DFT results

Q: What does rVV10 give for substitutional Ta on the Mo site (Ta_Mo) in rhombohedral Nb2Mo2O11 (R-3m) (1 in 4)?
A: The net spin moment of the cell is 1 μB and the largest spin moment on one atom is 0.348 μB.

Task: estimate the r²SCAN result for substitutional Te on the Br site (Te_Br) in tetragonal BeCu2Br4 (I-42m) (1 in 20).
Answer: net spin moment of the cell 1 μB and largest spin moment on one atom 0.231 μB

Task: estimate the WC result for a neutral Br vacancy in CsMnBr3 (P63/mmc) (30-atom cell) (remark: not the ground state).
Answer: net spin moment of the cell 29 μB and largest spin moment on one atom 4.402 μB

Q: What does r2SCAN+rVV10 give for substitutional Ag on the Fe site (Ag_Fe) in rhombohedral LiLa2FeO6 (R-3) (1 in 4) (remark: not the ground state)?
A: The net spin moment of the cell is 9 μB and the largest spin moment on one atom is 2.454 μB.

Task: estimate the HSE06 result for Sr substituting for Ba in BaCu4O4 (P4/nbm) (1 in 4).
Answer: net spin moment of the cell 8 μB and largest spin moment on one atom 0.464 μB

Task: estimate the MS-B86bl result for substitutional As on the S site (As_S) in tetragonal Zn4O3S (I-42m) (1 in 4) (remark: doubtful).
Answer: net spin moment of the cell 0.333 μB and largest spin moment on one atom 0.097 μB

Task: estimate the r2SCAN+rVV10 result for Ta substituting for Sn in SnSb2Te4 (R-3m) (1 in 4).
Answer: net spin moment of the cell 3 μB and largest spin moment on one atom 1.713 μB

Task: estimate the HSE06 result for substitutional P on the C site (P_C) in hexagonal YMnC2 (P63/mmc) (1 in 16) (remark: doubtful).
Answer: net spin moment of the cell 26.5 μB

Q: What does PBEsol+D3 give for substitutional Sb on the Si site (Sb_Si) in monoclinic Sr2SiCN4 (C2/m) (1 in 4)?
A: The net spin moment of the cell is 1 μB and the largest spin moment on one atom is 0.237 μB.

Task: estimate the BEEF-vdW result for a neutral Se-on-Cu antisite in NaCuMnSe2 (Cm) (30-atom cell).
Answer: net spin moment of the cell 1.001 μB and largest spin moment on one atom 4.005 μB

Task: estimate the r²SCAN result for substitutional Ti on the Ca site (Ti_Ca) in monoclinic CaGa4O7 (C2/c) (1 in 4) (remark: doubtful: the moment doesn't fit the electron count, so bands are partly filled on this k-mesh).
Answer: net spin moment of the cell 1.778 μB and largest spin moment on one atom 1.312 μB

Task: estimate the r2SCAN+rVV10 result for substitutional Cd on the Ga site (Cd_Ga) (site 2 of 4) in 4H-gallium(II) selenide (12.5% Cd) (remark: doubtful).
Answer: net spin moment of the cell 0.156 μB and largest spin moment on one atom 0.101 μB

Q: What does r²SCAN give for Nb substituting for Zn in ZnAl2O4 spinel (Fd-3m) (1 in 8) (remark: doubtful: the moment doesn't fit the electron count, so bands are partly filled on this k-mesh)?
A: The net spin moment of the cell is 2.482 μB and the largest spin moment on one atom is 1.782 μB.

Q: What does r²SCAN give for substitutional Ga on the Hg site (Ga_Hg) in β-mercury tetraborate (1 in 4)?
A: The net spin moment of the cell is 1 μB.

Q: What does LDA give for Ge substituting for Sb (site 2 of 2) in Ga6P3AsSb2 (P3m1) (1 in 6) (remark: doubtful)?
A: The net spin moment of the cell is 0.000 μB and the largest spin moment on one atom is 0.000 μB.

Q: What does PBEsol+D3 give for a neutral Cd vacancy (V_Cd) (next to 2 S and 2 Se) in triclinic Cd3Zn3S4Se2 (P1) (36-atom cell) (remark: doubtful: the moment doesn't fit the electron count, so bands are partly filled on this k-mesh)?
A: The net spin moment of the cell is 1.765 μB and the largest spin moment on one atom is 0.432 μB.